Formula & Space group & Case & Theory & Largest long-lived d-shell local moment in the paramagnetic state [μB] & Maximum short-time (τ = 0) d-shell moment [μB] \\
\hline
MoFe2Pt3 & P4/mmm & -2.4% biaxial strain in the (001) plane, other dimensions held & PBEsol+DMFT & 2.344 & 2.658 \\